Computed values

## monoclinic HfO2 in P21/c, Ca on Hf's site next to Sn on Hf's site, charge -2, atom: O with 1 Sn at 1.97 Å, 1 Hf at 2.04 Å and 1 Ca at 2.23 Å, 2.0 Å from the defect
r²SCAN results
ground-state partial charge on oxygen from Bader analysis: -1.29 e
change in O Bader charge relative to the perfect crystal: 0.00 e